Computed values

We ran r2SCAN on a vanadium atom occupying a silicon lattice site in eulytine (bismuth orthosilicate) (1 in 6) and found that its lattice constant a is 10.37 Å, its mean distance from the doped site to its 4 nearest neighbours is 1.775 Å and its change in volume per atom is 1.645 %.
We ran LDA on a bismuth atom occupying a sulfur lattice site (site 2 of 2) in lanthanum(III) sulfide (C2/m) (16.7% Bi) and found that its net spin moment of the cell is 1 μB and its largest spin moment on one atom is 0.730 μB.
We ran vdW-DF on NiC4N2H8O4 (C2/m) and found that its largest spin moment on one atom is 1.562 μB.
When CsCuF3 (P4/mbm) is calculated with PBEsol+SOC, the net moment is 0.0 μB/atom.
When MoW3 (Fm-3m) is calculated with PBEsol, the bulk modulus is 313 GPa.
We ran r2SCAN on a lithium atom occupying a nickel lattice site (site 1 of 4) in CoPdNi4 (Cm) (1 in 24) and found that its density of states within about 0.4 eV of the Fermi level is 0.995 states/eV per atom, its spin polarisation near the Fermi level is -71.72 %, its net spin moment of the cell is 29.86 μB and its largest spin moment on one atom is 2.057 μB.
When TiIrAu(100) (C2/m) (13.1 Å film) is calculated with PET-OMAD-S (machine-learned potential), the surface energy is 1.9 J/m2.
When a neutral gallium interstitial in GaBAs2 (I-42d) (64-atom cell) is calculated with HSE06, the calculated widest gap near the Fermi level is 0.844 eV and the calculated gap between filled and empty levels is 0.000 eV.
When TaMo3 (Fm-3m) is calculated with HSE06, the calculated band gap is 0.0 eV.
We ran r2SCAN on La2AgCu3Al4 (P-4m2) and found that its density of states within about 0.4 eV of the Fermi level is 0.586 states/eV per atom.
When LaPSe (Pnma) is calculated with PET-OMAD-S (machine-learned potential) (remark: without LO-TO splitting), the top optical phonon is 327 cm-1.
When CaAs(10-10) (P-62m) (11.3 Å film) is calculated with BEEF-vdW (remark: doubtful: it includes the strain energy of another functional's geometry), the surface energy is 0.9 J/m2.
When CsLiCl2(100) (P4/nmm) (12.1 Å film) is calculated with PBEsol, the surface energy is 0.2 J/m2.
We ran HSE06 on Sr2Ni3(11-20) (P-3m1) (8.1 Å film) (remark: doubtful: it includes the strain energy of another functional's geometry) and found that its surface energy is 0.9 J/m2.
We ran r2SCAN on ScRhAu2(100) (I4/mmm) (3.9 Å film) and found that its calculated band gap is 0.0 eV.
When a neutral vacancy on the tantalum sublattice in Mg4Ta3TiN8 (R-3m) (32-atom cell) is calculated with HSE12s, the density of states within about 0.4 eV of the Fermi level is 0.095 states/eV per atom.